Simulation summary

## Ni2InAlO5 (P21)
r2SCAN+U results
remark: the magnetic order is undecided
net spin moment: 0.1 Bohr magnetons per atom

## Pr₂Cd₆O₈(O₂) (C2/m)
r2SCAN meta-GGA results
remark: 4f moments left out
net spin moment: 0.0 Bohr magnetons per atom

## CdMn₃S₄ (cadmium manganese sulfide) (P3m1)
r2SCAN+rVV10 results
net spin moment: 0.0 Bohr magnetons per atom

## Cu₆InP₃ (copper indium phosphide) (Pmm2)
r2SCAN+rVV10 results
net spin moment: 0.0 Bohr magnetons per atom

## Sc₂GaTiO₆ (scandium gallium titanium oxide) (Pna2₁)
r2SCAN+U results
remark: the magnetic order is undecided
net spin moment: 0.1 Bohr magnetons per atom

## HfAlC (hafnium aluminum carbide) (P6₃/mmc)
r2SCAN meta-GGA results
net spin moment: 0.0 Bohr magnetons per atom

## intermetallic Mn₄Zn₄Ga (I4/mmm)
r2SCAN meta-GGA results
net spin moment: 0.0 Bohr magnetons per atom

## CuCrTiO₄ (copper chromium titanium oxide) (P6₃)
r2SCAN+U results
remark: the magnetic order is undecided
net spin moment: 0.0 Bohr magnetons per atom

## LaCu3Sb2 (P4/nmm)
r2SCAN+rVV10 results
net spin moment: 0.0 Bohr magnetons per atom

## intermetallic Sc₂Ta₃Ir₅ (P4/mmm)
r2SCAN meta-GGA results
net spin moment: 0.0 Bohr magnetons per atom

## CoInTeO₅ (P3)
r2SCAN+U+rVV10 results
remark: the magnetic order is undecided
net spin moment: 0.0 Bohr magnetons per atom

## ordered Sr₁.₅Ca₀.₅H₃F (F4̄3m)
HSEsol results
net spin moment: 0.0 Bohr magnetons per atom

## YFeGeH (P4/nmm)
r2SCAN meta-GGA results
net spin moment: 0.0 Bohr magnetons per atom

## CoAlB4 (Pbam)
r2SCAN meta-GGA results
net spin moment: 0.0 Bohr magnetons per atom

## La3ScGe3 (Cc)
r2SCAN meta-GGA results
remark: the magnetic order is undecided
net spin moment: 0.1 Bohr magnetons per atom

## ZnVN2 (Pna21)
r2SCAN meta-GGA results
net spin moment: 0.2 Bohr magnetons per atom

## AuIrO₄ (gold iridium oxide) (P4₂/m)
r2SCAN meta-GGA results
remark: the magnetic order is undecided
net spin moment: 0.1 Bohr magnetons per atom

## Fe4GeO8 (R3m)
r2SCAN meta-GGA results
net spin moment: 0.8 Bohr magnetons per atom

## intermetallic CoPd₁₁Tl₁₂ (Fmmm)
r2SCAN meta-GGA results
net spin moment: 0.0 Bohr magnetons per atom

## Mn₃SnC (manganese tin carbide) (Pm3̄m)
r2SCAN meta-GGA results
net spin moment: 0.0 Bohr magnetons per atom
measured: saturation moment per atom 0.42 μB (perovskite, ferromagnetic, per Mn atom)

## AuRuO2 (C2/m)
r2SCAN meta-GGA results
net spin moment: 0.0 Bohr magnetons per atom

## GeRu₂O₅ (C2/c)
r2SCAN meta-GGA results
net spin moment: 0.2 Bohr magnetons per atom

## Zr₃Nb₂Sn₂As (zirconium niobium tin arsenide) (I4/m)
r2SCAN meta-GGA results
net spin moment: 0.0 Bohr magnetons per atom

## BaMo₂O₆ (barium molybdenum oxide) (C2/c)
r2SCAN+rVV10 results
net spin moment: 0.0 Bohr magnetons per atom